DFT results

Q: What does r2SCAN+rVV10 give for amorphous 47.1In2O3–27.9HfO2–25SiO2 (mol%) (remark: a learned potential made the glass)?
A: The minimum thermal conductivity κ_min at 300 K from the Cahill model is 0.88 W/m·K, the high-temperature limit of the Cahill-Pohl minimum thermal conductivity is 0.97 W/m·K, the longitudinal elastic wave speed is 4.85 km s⁻¹ and the v_T is 2.44 km s⁻¹.

Task: estimate the r2SCAN+rVV10 result for amorphous Si0.56Al0.35Zr0.09O1.029N0.53 (remark: a learned potential made the glass).
Answer: minimum thermal conductivity κ_min at 300 K from the Cahill model 1.3 W/m·K, high-temperature limit of the Cahill-Pohl minimum thermal conductivity 1.7 W/m·K, longitudinal elastic wave speed 7.64 km s⁻¹ and v_T 4.34 km s⁻¹

Task: estimate the r2SCAN+rVV10 result for amorphous 68.3SiO2–22Al2O3–9.8MgO (mol%) (remark: a learned potential made the glass).
Answer: minimum thermal conductivity κ_min at 300 K from the Cahill model 1.2 W/m·K, high-temperature limit of the Cahill-Pohl minimum thermal conductivity 1.4 W/m·K, longitudinal elastic wave speed 6.46 km s⁻¹ and v_T 3.74 km s⁻¹

Task: estimate the r2SCAN+rVV10 result for amorphous Ge50Se25Te25 (remark: a learned potential made the glass; its conductivities tend to be high).
Answer: minimum thermal conductivity κ_min at 300 K from the Cahill model 0.34 W/m·K, high-temperature limit of the Cahill-Pohl minimum thermal conductivity 0.34 W/m·K, longitudinal elastic wave speed 2.70 km s⁻¹ and v_T 1.50 km s⁻¹

Q: What does r2SCAN+rVV10 give for amorphous 80SnO2–12SiO2–8ZnO (mol%) (remark: a learned potential made the glass)?
A: The minimum thermal conductivity κ_min at 300 K from the Cahill model is 0.96 W/m·K, the high-temperature limit of the Cahill-Pohl minimum thermal conductivity is 1.1 W/m·K, the longitudinal elastic wave speed is 5.15 km s⁻¹ and the v_T is 2.70 km s⁻¹.

Q: What does r2SCAN+rVV10 give for amorphous Ge44Sb14Te31Se11 (remark: a learned potential made the glass; its conductivities tend to be high)?
A: The minimum thermal conductivity κ_min at 300 K from the Cahill model is 0.33 W/m·K, the high-temperature limit of the Cahill-Pohl minimum thermal conductivity is 0.33 W/m·K, the longitudinal elastic wave speed is 2.71 km s⁻¹ and the v_T is 1.51 km s⁻¹.

Task: estimate the r2SCAN+rVV10 result for amorphous As37Te40Se23 (remark: a learned potential made the glass; its conductivities tend to be high).
Answer: minimum thermal conductivity κ_min at 300 K from the Cahill model 0.25 W/m·K, high-temperature limit of the Cahill-Pohl minimum thermal conductivity 0.25 W/m·K, longitudinal elastic wave speed 2.18 km s⁻¹ and v_T 1.15 km s⁻¹

Task: estimate the r2SCAN+rVV10 result for amorphous Y18.18Hf18.18O63.64 (remark: a learned potential made the glass).
Answer: minimum thermal conductivity κ_min at 300 K from the Cahill model 0.90 W/m·K, high-temperature limit of the Cahill-Pohl minimum thermal conductivity 1.0 W/m·K, longitudinal elastic wave speed 4.94 km s⁻¹ and v_T 2.61 km s⁻¹

Task: estimate the r2SCAN+rVV10 result for amorphous Sb38Ge19Ag13Te30 (remark: a learned potential made the glass; its conductivities tend to be high).
Answer: minimum thermal conductivity κ_min at 300 K from the Cahill model 0.32 W/m·K, high-temperature limit of the Cahill-Pohl minimum thermal conductivity 0.33 W/m·K, longitudinal elastic wave speed 2.69 km s⁻¹ and v_T 1.46 km s⁻¹

Q: What does r2SCAN+rVV10 give for amorphous Sb11Te50Se39 (remark: a learned potential made the glass; its conductivities tend to be high)?
A: The minimum thermal conductivity κ_min at 300 K from the Cahill model is 0.24 W/m·K, the high-temperature limit of the Cahill-Pohl minimum thermal conductivity is 0.24 W/m·K, the longitudinal elastic wave speed is 2.18 km s⁻¹ and the v_T is 1.15 km s⁻¹.

Q: What does r2SCAN+rVV10 give for amorphous 72ZrO2–28ZnO (mol%) (remark: a learned potential made the glass)?
A: The minimum thermal conductivity κ_min at 300 K from the Cahill model is 1.0 W/m·K, the high-temperature limit of the Cahill-Pohl minimum thermal conductivity is 1.2 W/m·K, the longitudinal elastic wave speed is 5.80 km s⁻¹ and the v_T is 2.93 km s⁻¹.

Q: What does r2SCAN+rVV10 give for amorphous 25.8In2O3-40.3SnO2-34ZnO (mol%) (remark: a learned potential made the glass)?
A: The minimum thermal conductivity κ_min at 300 K from the Cahill model is 0.93 W/m·K, the high-temperature limit of the Cahill-Pohl minimum thermal conductivity is 1.0 W/m·K, the longitudinal elastic wave speed is 5.02 km s⁻¹ and the v_T is 2.58 km s⁻¹.

Q: What does r2SCAN+rVV10 give for amorphous 38.5Ta2O5–46.2TiO2–15.4Bi2O3 (mol%) (remark: a learned potential made the glass)?
A: The minimum thermal conductivity κ_min at 300 K from the Cahill model is 0.79 W/m·K, the high-temperature limit of the Cahill-Pohl minimum thermal conductivity is 0.85 W/m·K, the longitudinal elastic wave speed is 4.11 km s⁻¹ and the v_T is 2.24 km s⁻¹.

Q: What does r2SCAN+rVV10 give for amorphous Ge37As30S33 (remark: a learned potential made the glass; its conductivities tend to be high)?
A: The minimum thermal conductivity κ_min at 300 K from the Cahill model is 0.46 W/m·K, the high-temperature limit of the Cahill-Pohl minimum thermal conductivity is 0.48 W/m·K, the longitudinal elastic wave speed is 3.37 km s⁻¹ and the v_T is 1.92 km s⁻¹.

Q: What does r2SCAN+rVV10 give for amorphous Ge34As15Se51 (remark: a learned potential made the glass; its conductivities tend to be high)?
A: The minimum thermal conductivity κ_min at 300 K from the Cahill model is 0.32 W/m·K, the high-temperature limit of the Cahill-Pohl minimum thermal conductivity is 0.33 W/m·K, the longitudinal elastic wave speed is 2.59 km s⁻¹ and the v_T is 1.42 km s⁻¹.

Task: estimate the r2SCAN+rVV10 result for amorphous B46H27N27 at 2.744 g/cm³ (remark: a learned potential made the glass; the glass is under strong stress).
Answer: minimum thermal conductivity κ_min at 300 K from the Cahill model 2.0 W/m·K, high-temperature limit of the Cahill-Pohl minimum thermal conductivity 5.4 W/m·K, longitudinal elastic wave speed 14.0 km s⁻¹ and v_T 8.16 km s⁻¹